First-principles data

Q: What does DFT-r2SCAN give for a neutral Sn vacancy in SnPt₆Co in P4/mmm (32-atom simulation cell)?
A: The electronic DOS in a window of about ±0.4 eV centered on the Fermi energy is 0.762 states/eV per atom, the net magnetic moment of the simulation cell (spin only) is 0.000 μ_B and the highest spin moment of any atom is 2.424 μ_B.

Q: What does DFT-PBEsol give for a neutral Pt vacancy (6-fold site) in Pt₉Mg₂Ca in R-3m (36-atom simulation cell) (remark: doubtful: it relaxed to a cell whose proportions differ from the given one's by over 8%)?
A: The electronic DOS in a window of about ±0.4 eV centered on the Fermi energy is 0.664 states/eV per atom.

Task: estimate the PBEsol+SOC result for Se incorporated on the Te sublattice (site 2 of 2) in scandium monotelluride (ScTe) in P6₃/mmc (sublattice concentration 1/16).
Answer: electronic DOS in a window of about ±0.4 eV centered on the Fermi energy 0.640 states/eV per atom

Q: What does DFT-r2SCAN give for Y incorporated on the Gd sublattice in GdCa₂O₃ in C2/m (sublattice concentration 1/4)?
A: The electronic DOS in a window of about ±0.4 eV centered on the Fermi energy is 0.185 states/eV per atom, the spin polarisation of the electronic states near the Fermi level is -5.30 %, the net magnetic moment of the simulation cell (spin only) is 7.229 μ_B and the highest spin moment of any atom is 7.042 μ_B.